First-principles data

Within DD-PBE0 on HSE06 geometries, Nb_Zr in m-ZrO₂ (defect charge 0, electron spin 1/2, point symmetry ~C1) is found to have a net spin on all the Nb atoms of 0.76 electrons, a net spin on all the O atoms of 0.19 electrons and a net spin on all the Zr atoms of 0.05 electrons.